First-principles data

Al₀.₂₅Ga₀.₇₅N/GaN(0001) with the Al₀.₂₅Ga₀.₇₅N coherently strained to the substrate, N atom (bonded to 4 Ga at 1.95 to 2.00 Å; 3.1 Å from the defect's centre; 6.2 Å into the GaN from the interface at the N face (000-1) of GaN) at an N vacancy (charge 0; spin moment 1 μB; 6.2 Å into the GaN from the interface at the N face (000-1) of GaN) in a stack; PBEsol ΔSCF on HSE06 geometries (remark: atoms' shifts narrowly missed their lab check; one small model of the interface; the alloy is an ordered stand-in); initial-state component of the N 1s binding-energy shift, referenced to the average peak position inside the pristine GaN: 0.15 eV; ΔE_B(N 1s), final-state component, referred to the average line inside the GaN in the defect-free structure: -0.15 eV
pristine GaN(10-10), surface N atom (bonded to 3 Ga, and to Mo of the adsorbate; 0.1 Å above the adsorbate-free surface's top heavy atom) beside intact adsorbed MoF6, adsorption density 1.01 nm⁻²; r2SCAN ΔSCF on r2SCAN+rVV10 geometries (remark: its lab check passed, but had no case like this); N 1s CLS in the initial-state approximation, relative to the substrate peak: 0.93 eV